Calculated properties

Crystal	Space group	Case	Method	Remark	Result
trigonal Ti$_{2}$Re	P$\bar{3}$m1, #164	-	the bands' velocities (r2SCAN, with PBEsol's spin-orbit correction)	-	plasma energy in r2SCAN, with any correction for spin-orbit coupling 4.28 eV
orthorhombic TiNb$_{3}$C$_{4}$	Cmmm, #65	wavelength: 555, thickness: 200	PBEsol, for the best-conducting or the mean polarisation	above a zero of ε1 at 1.68 eV that is too damped to count	energy of the lowest plasmon for the best-conducting or the mean polarisation 22.36 eV